Task: estimate the optB88-vdW//rev-vdW-DF2 result for the reaction Ru(Me-amd)2(CO)2* → Ru(Me-amd)(CO)2* + Me-amd* on Ru(0001) precovered with 10.1 H per nm² (1.59 nm² cell, Me-amd: N,N'-dimethylacetamidinate) (remark: the same calculation in rev-vdW-DF2 missed its lab check on clean surfaces' barriers; the search may have missed a lower arrangement of the layer).
Answer: activation barrier from the adsorbed reactant 0.34 eV and energy of the transition state relative to the gas-phase reactant -3.23 eV

Task: estimate the r2SCAN+rVV10//rev-vdW-DF2 result for the elementary step HCOOH* → HCO* + OH* over Ir(111) at an (EtCp) precoverage of 1.2 per nm² (1.61 nm² cell) (remark: the same calculation in rev-vdW-DF2 missed its lab check on clean surfaces' barriers).
Answer: activation barrier from the adsorbed reactant 0.20 eV and reverse activation barrier from the separately adsorbed products 0.26 eV

Task: estimate the RPBE//rev-vdW-DF2 result for the decomposition of surface-bound CH3CH2OH to surface-bound CH3CH2O and H on Mo(110) with 1.7 coadsorbed C6H6 per nm² (1.75 nm² cell) (remark: the reactant is unbound in this method, so this means little).
Answer: activation barrier from the adsorbed reactant 0.17 eV

Q: What does optB88-vdW//rev-vdW-DF2 give for the reaction Rh(acac)(cod)* → Rh(CH3C(O)CHC(CH2)O)(cod)* + H* on Rh(211) precovered with 11.2 B per nm² (1.78 nm² cell, acac: acetylacetonate, cod: 1,5-cyclooctadiene) (remark: the same calculation in rev-vdW-DF2 missed its lab check on clean surfaces' barriers; the surface itself rearranges)?
A: The activation barrier from the adsorbed reactant is 0.60 eV and the energy of the transition state relative to the gas-phase reactant is -2.51 eV.